EAM (force field) gives Ag5 Pt2 [C2/m, no. 12] a B0 of 130 GPa.
HSE06 hybrid DFT gives In1 Pd2 Sr1 [P63/mmc, no. 194] a B0 of 50 GPa.
SevenNet-0 (machine-learned potential) predicts that Be4 Hg1 Se2 Te3 [R3m, no. 160] has a B0 of 57 GPa.
PET-OMat-S+D3(BJ) (machine-learned potential) predicts that Ge1 H6 K2 [P-3m1, no. 164] has a B0 of 22 GPa.
DFT (PBEsol) predicts that Li2 Mg1 Se4 Sn1 [I-4, no. 82] has a B0 of 32 GPa.
PET-OMat-S (machine-learned potential) gives Hf1 Ir4 Ta1 Zn2 [P4/mmm, no. 123] a B0 of 220 GPa.
DFT (PBEsol) gives Ge1 Pd1 Y2 [Amm2, no. 38] a B0 of 88 GPa.
DFT (PBEsol) gives Ge2 V1 W3 [P4/mmm, no. 123] a B0 of 236 GPa.
HSE06 hybrid DFT gives Ag1 Cu3 Ti2 [P-6m2, no. 187] a B0 of 129 GPa.
PET-OMAD-S (machine-learned potential) predicts that Al1 As3 In3 Sb1 [Pmm2, no. 25] has a B0 of 53 GPa.
SevenNet-0 (machine-learned potential) gives Pd4 Sc3 Y1 [P4/mmm, no. 123] a B0 of 103 GPa.
MACE-MPA-0 (machine-learned potential) gives ordered LaAl0.25Ga0.75 [Cm, no. 8] (remark: doubtful: the cell is unstable against strain in DFT) a B0 of 36 GPa.